DFT results

## RbH (rubidium hydride) in Fm-3m, on the lattice of KH
GW (G₀W₀@PBE) results
calculated bandgap energy: 4.9 eV

## Nb2CN in Imma, +1% uniaxial strain along [100]
PBE results
calculated bandgap energy: 0.0 eV

## Cr2TeO6 in P42/mnm
r²SCAN results
remark: not the ground state
calculated bandgap energy: 1.0 eV

## Ga8P3As5 in Amm2
SCAN results
calculated bandgap energy: 1.3 eV